| crystal | symmetry | case | method | net spin moment of the cell [μB] | largest spin moment on one atom [μB] |
|---|---|---|---|---|---|
| Li3NbO4 | I-43m | N substituting for O (next to 3 Li and 3 Nb), 1 in 16 | GGA-PBEsol | 1 | 0.530 |
| wolframite-type MgMoO<sub>4</sub> | - | Sb substitutional on Mo, 1 out of 4 | TPSS | 1 | 0.262 |